Computed values

| crystal | space group | method | remark | result |
|---|---|---|---|---|
| vanadium oxide V13O16 | No. 121 | r²SCAN+U | - | largest local moment 1.99 Bohr magnetons; μ0M 0.09 T; magnitude of the spin polarisation P at the Fermi energy 4 %; energy of the lowest non-ferromagnetic order relative to the ferromagnetic state -155 meV per magnetic atom |
| tantalum vanadium oxide Ta2V4O9 | No. 165 | r²SCAN | - | largest local moment 2.04 Bohr magnetons; μ0M 0.00 T; energy of the lowest non-ferromagnetic order relative to the ferromagnetic state -258 meV per magnetic atom |
| chromium niobium sulfide Cr3Nb9S16 | No. 174 | r²SCAN | - | largest local moment 2.50 Bohr magnetons; μ0M 0.00 T; magnitude of the spin polarisation P at the Fermi energy 0.00 %; energy of the lowest non-ferromagnetic order relative to the ferromagnetic state -26 meV per magnetic atom |
| tantalum sulfide Ta7S12 | No. 162 | r²SCAN+rVV10 | the magnetic order is undecided | largest local moment 0.46 Bohr magnetons; μ0M 0.00 T; magnitude of the spin polarisation P at the Fermi energy 0.00 %; energy of the lowest non-ferromagnetic order relative to the ferromagnetic state 0.0 meV per magnetic atom |